PBEsol gives Al₂B₂PAs₃ (space group Cm) (remark: without LO-TO splitting) a highest Γ-point phonon frequency of 631 cm^-1.
HISS+SOC predicts that BaSrSb2O4Cl2 (space group Amm2) (remark: without LO-TO splitting) has a highest Γ-point phonon frequency of 646 cm^-1.
PBEsol predicts that CuAu-ordered Ga₀.₅Al₀.₅N (at p = 3 GPa) (remark: without LO-TO splitting) has a highest Γ-point phonon frequency of 699 cm^-1.
r2SCAN predicts that Zn₂Mg₂SeTe₃ (space group P-4m2) (remark: without LO-TO splitting) has a highest Γ-point phonon frequency of 311 cm^-1.
r2SCAN gives SnCaS₂ (space group P4/mmm) (remark: without LO-TO splitting) a highest Γ-point phonon frequency of 229 cm^-1.
PBEsol gives MgBa₂S₂Cl₂ (space group I4/mmm) (remark: without LO-TO splitting) a highest Γ-point phonon frequency of 389 cm^-1.
r2SCAN gives Sc₃RbK₂S₆ (space group Cm) (remark: without LO-TO splitting) a highest Γ-point phonon frequency of 338 cm^-1.
PBEsol gives Sn₄Au₂Pd (space group R-3m) (uniaxially strained by +3% along [0001]) (remark: without LO-TO splitting) a highest Γ-point phonon frequency of 166 cm^-1.
SevenNet-l3i5+D3(BJ) (machine-learned potential) predicts that GaLuCO (space group R-3m) (remark: without LO-TO splitting) has a highest Γ-point phonon frequency of 617 cm^-1.
PBEsol gives Cu2InAlTe2Se2 (space group P1) (remark: without LO-TO splitting) a highest Γ-point phonon frequency of 330 cm^-1.
PBEsol predicts that NiLiCsF₆ (space group P312) (constrained to the CsLiPdF₆ lattice) (remark: without LO-TO splitting) has a highest Γ-point phonon frequency of 627 cm^-1.
r2SCAN gives Ni₅Hf (space group Cmmm) (+3% (100) biaxial strain) (remark: without LO-TO splitting) a highest Γ-point phonon frequency of 253 cm^-1.
SevenNet-l3i5 (machine-learned potential) gives SnMg₂O₄ (space group Imma) (remark: without LO-TO splitting) a highest Γ-point phonon frequency of 680 cm^-1.
PBEsol predicts that CaSrBa₂S₄ (space group P2/m) (remark: without LO-TO splitting) has a highest Γ-point phonon frequency of 247 cm^-1.
r2SCAN gives NiPt₇ (space group Fm-3m) (remark: without LO-TO splitting) a highest Γ-point phonon frequency of 208 cm^-1.
PBEsol predicts that LiNbO3-type ZnTiO3 (space group R3c) (remark: without LO-TO splitting) has a highest Γ-point phonon frequency of 767 cm^-1.
PET-OMat-S (machine-learned potential) gives AgTi₆Ge (space group P-6m2) (remark: without LO-TO splitting) a highest Γ-point phonon frequency of 254 cm^-1.
MACE-MPA-0 (machine-learned potential) predicts that Si₂CGe (space group Fmm2) (ε = -2.4% along [001], all other strain components zero) (remark: without LO-TO splitting) has a highest Γ-point phonon frequency of 498 cm^-1.
CHGNet 0.3.0 (machine-learned potential) gives Al₃In₃NP₅ (space group P3m1) (uniaxially strained by +1% along [1-100]) (remark: without LO-TO splitting) a highest Γ-point phonon frequency of 342 cm^-1.
PBEsol gives ordered Zr₂Ge₀.₅Si₀.₅ (space group I422) (-4.5% (100) biaxial strain) (remark: without LO-TO splitting) a highest Γ-point phonon frequency of 367 cm^-1.
r2SCAN gives CsLuO2 (space group P63/mmc) (on the lattice of RbLuO2) (remark: without LO-TO splitting) a highest Γ-point phonon frequency of 527 cm^-1.
PET-MAD-S 1.6 (machine-learned potential) gives Pb₃Sn₂Si₃ (space group Cmm2) (-0.5% (001) biaxial strain) (remark: without LO-TO splitting) a highest Γ-point phonon frequency of 399 cm^-1.
r2SCAN predicts that ordered InAs₀.₈Sb₀.₂ (space group R3m) (remark: without LO-TO splitting) has a highest Γ-point phonon frequency of 223 cm^-1.
PET-MAD-S 1.6 (machine-learned potential) gives Al₄Ga₂N₃As₃ (space group Cm) (remark: without LO-TO splitting) a highest Γ-point phonon frequency of 700 cm^-1.